{"compound": "reaction of HfCl4 with SiHCl3 to form Hf(SiCl3)Cl3 and HCl in the gas phase", "method": "ωB97X-D3(BJ)", "remark": "an atom bridges the metal and another atom in the product", "length of the newly formed Hf–Si bond in the first product [Å]": 2.65, "MBO of the newly formed Hf–Si bond in product 1": 0.76, "q_Hirshfeld(Hf) in product 1 [e]": 0.53}